Calculated properties

[r²SCAN molecular dynamics] Si(110), with one H on each top Si atom, then modified (added H: 4.8 per nm²), recoil ejection of SiH3 from the surface, kick along the outward normal to the group SiH3 as a whole, which has 1 Si-Si bond to the surface and whose Si lies 0.97 Å below the highest atom, 1.25 nm² cell at 0 K, one trajectory after a recoil of 4.104 eV: normal kinetic energy of SiH3 at 11.73 fs = 3.39 eV, normal kinetic energy of SiH3 at 21.92 fs = 2.54 eV, normal kinetic energy of SiH3 at 37.24 fs = 1.56 eV, normal kinetic energy of SiH3 at 55.31 fs = 0.83 eV, normal kinetic energy of SiH3 at 79.51 fs = 0.44 eV